Within DFT-PBEsol, V6BiSb3 (R3m, rhombohedral) (remark: doubtful: the cell and its end members may not have kept one structure) is found to have an E_mix (ref. V3Sb2 and V3Bi2, both R-3m) of 14.70 meV/atom.